First-principles data

formula, case, theory, cell volume normalized per cation site [Å³], ratio of lattice constants c/a
"nonpolar layered hexagonal GaN in which the layers are held flat, calcium substitutes for 18.8% of the cations and 6.25% of the nitrogen sites are left empty to compensate", "zero stress, one Ga₃₉Ca₉N₄₅ special quasirandom structure (SQS)", r2SCAN+rVV10, 23.78, 1.401